DFT results

Calculations on the (001) face of BrDyS (space group #59) (terminated by Br over Dy) with r²SCAN+rVV10 (remark: 4f levels left out) yield a cleavage energy of 14.1 meV/Å² and a tensile surface stress averaged over directions of 0.2 N/m.
With r²SCAN+rVV10, we obtain for the (0001) face of Sr-Cu compound SrCu (space group #194) (terminated by Sr over 2 Cu) a cleavage energy of 48.1 meV/Å² and a tensile surface stress averaged over directions of -0.2 N/m.
Calculations on the (010) surface of BaSrZn3 (space group Cmcm) (ending in Ba over Zn) with r²SCAN+rVV10 yield a cleavage energy of 37.8 meV/Å² and a tensile surface stress averaged over directions of 0.5 N/m.
With r²SCAN+rVV10, we obtain for the (0001) face of zirconium sulfide ZrS2 (space group #166) (terminated by S over Zr, S and S) a cleavage energy of 19.3 meV/Å² and a tensile surface stress averaged over directions of -0.1 N/m.
With r²SCAN+rVV10, we obtain for the (0001) surface of Ba2N (space group R-3m) (ending in Ba over N) a cleavage energy of 48.1 meV/Å² and a tensile surface stress averaged over directions of 0.2 N/m.
With r²SCAN+rVV10, we obtain for the (0001) surface of InSiS3 (space group P-31m) (ending in 3 S over Si) a cleavage energy of 16.9 meV/Å² and a tensile surface stress averaged over directions of 0.0 N/m.
Calculations on the (0001) face of barium nickel germanide Ba2Ni2Ge (space group #166) (terminated by Ba over Ni) with r²SCAN+rVV10 yield a cleavage energy of 50.6 meV/Å² and a tensile surface stress averaged over directions of -0.3 N/m.
With r²SCAN+rVV10, we obtain for the (01-1) surface of CuC2NH2Br (space group P-1) (ending in H over Br) a cleavage energy of 18.3 meV/Å² and a tensile surface stress averaged over directions of 0.0 N/m.
Calculations on the (001) face of S3SbSc (space group #11) (terminated by 2 S over Sb) with r²SCAN+rVV10 yield a cleavage energy of 17.1 meV/Å² and a tensile surface stress averaged over directions of 0.1 N/m.
Calculations on the (0001) face of hexagonal BN (terminated by BN over BN) with r²SCAN+rVV10 yield a cleavage energy of 25.5 meV/Å² and a tensile surface stress averaged over directions of 0.1 N/m.
With r²SCAN+rVV10, we obtain for the (001) surface of beta-FeSe (space group P4/nmm) (ending in Se over 2 Fe) a cleavage energy of 21.9 meV/Å² and a tensile surface stress averaged over directions of 0.1 N/m.
Calculations on the (001) face of hafnium telluride Hf3Te2 (space group #139) (terminated by Te over Hf) with r²SCAN+rVV10 yield a cleavage energy of 28.7 meV/Å² and a tensile surface stress averaged over directions of 0.0 N/m.